| Compound | Space group | Theory | Remark | Formation energy [eV per atom] | experiment |
|---|---|---|---|---|---|
| monoclinic ordered Sc0.5Al0.5N | C2/m | MACE-MPA-0+D3(BJ) (machine-learned potential) | - | -1.65 | - |
| wurtzite AlAs | - | LAK | doubtful: it includes the strain energy of another functional's geometry | -0.57 | AlAs (F-43m): formation enthalpy = -29 kcal/mol |